First-principles data

PBEsol ΔSCF on r2SCAN+rVV10 geometries gives an O atom (bonded to C and Hf; accepting an H bond from O; one of 4 alike) of intact adsorbed Hf(OiPr)4 on a-SiO<sub>2</sub> (4.1 OH/nm²) (surface coverage 0.34 nm⁻²) (remark: its lab check passed, but had no case like this; one small patch, and a learned potential made the glass; the surface is metastable, as it has a lower form; at best metastable, as a reacted form is lower) a BE(O 1s) relative to E<sub>vac</sub> of the surface prior to adsorption (single-line experimental calibration) of 536.48 eV and an O 1s chemical shift referenced to the substrate's own O 1s line of -1.69 eV.
optB88-vdW//rev-vdW-DF2 predicts that the reaction Zr(CH3)2Cp2* → Zr(CH3)2(Cp)* + (Cp)* on Si-terminated ZrSi2(021) (axes c < a < b) (remark: this method puts whole depositions too far uphill) has a Δ<sub>r</sub>E for separately adsorbed species of -0.22 eV.
TASK gives interstitial carbon close to the interface of SiO<sub>2</sub> with the (001) face of silicon (model 2) (1.3 Å into Si from interface 1, 3 Si bonds at q = +1, 3 Si bonds at q = -2) (remark: one site in one model; one charge is only metastable; the same calculation in HSE06 missed its lab check) an ε(0/-1) − E<sub>VBM</sub>, Si of 1.16 eV.
HSE06 gives gallium on the silicon site next to hydrogen at an interstitial site (Ga<sub>Si</sub>–H<sub>i</sub>) in 4H-silicon carbide (4H polytype, charge -1, spin 1/2, on the quasi-cubic site of Si, about Cs symmetry, nucleus: Si with 4 C at 1.89 to 1.91 Å and 1 H at 2.00 Å, 2.0 Å from the atom with the most spin) (remark: this charge is never the stable one; the isotropic part lacks core polarization) a ²⁹Si A-tensor principal component of least magnitude of -33.1 MHz, a median-magnitude eigenvalue of A(²⁹Si) of -34.4 MHz and a largest-magnitude principal value of the ²⁹Si hyperfine tensor of -34.9 MHz.